Bi2SbAs5Te6 in Pm / LC-ωPBE (remark: doubtful: it includes the strain energy of another functional's geometry) / mixing energy relative to Bi₃As₅Te₆ and Sb₃As₅Te₆ in the Pm structure: -5.755 meV atom⁻¹